DFT results

[HSE06 hybrid DFT] AlGa2P3 [Cc], (010) facet, film 11.6 angstroms in thickness: calculated energy gap = 1.87 eV
[r2SCAN meta-GGA] HfYN2 [R-3m], (11-20) facet, film 4.9 angstroms in thickness: E_surf = 2.82 J m⁻²
[r2SCAN meta-GGA] Cu4AuRh [F-43m], V(Au)^{0}, 24 atoms per supercell: average outward movement of the atoms coordinating the defect site = -0.033 angstrom, maximum atomic displacement in the host lattice = 0.072 angstrom
[r2SCAN meta-GGA] Ag2LaMg [P63/mmc], (10-10) facet, film 8.3 angstroms in thickness: work function Φ = 3.14 eV
[DFT (PBEsol)] 2H-GaP, (11-20) facet, film 5.7 angstroms in thickness: EA = 4.65 eV [observed: GaP (cubic, F-43m): electron affinity = 4 eV]
[DFT (PBEsol)] MnFeCo2Ni4 [P4mm], Zn substituting for Ni (next to 4 Co, 4 Fe and 4 Ni), 1 in 16: D(E) averaged from about 0.4 eV below to about 0.4 eV above E_F = 1.101 states/eV per atom, spin polarisation in the vicinity of the Fermi level = -3.65 %, net spin magnetic moment per cell = 41.25 μB, largest single-site spin moment (m_max) = 2.874 μB
[r2SCAN meta-GGA] Zn3Hg2Se4Te [Cm], Al(Hg) (site 2 of 2), 1-in-6 replacement: length of lattice vector a = 7.255 angstrom, b-axis lattice constant = 4.184 angstrom, c lattice constant = 17.52 angstrom, ⟨d_NN⟩ (dopant site, 4-fold coordination) = 2.412 angstrom, change in average atomic volume = -0.775 %
[HISS] Sr3NaSb2H [Immm], (100) facet, film 9.4 angstroms in thickness: EA = 2.15 eV
[DFT (PBEsol)] Ca3As2P [P-62m]: mean atomic volume = 24.8 Å³ per atom
[DFT (PBEsol)] B20 AlPt [P213], Cr(Al), 1-in-16 replacement: substitution energy E_sub = 2.45 eV
[PET-MAD-S 1.6 (machine-learned potential)] WHfS4 [P21]: bulk modulus B_0 = 87 GPa
[PET-OMAD-S (machine-learned potential)] Sn4Ge3Si5 [Pm], neutral Si interstitial, 24-atom cell, from the pure elements: formation energy = 2.26 eV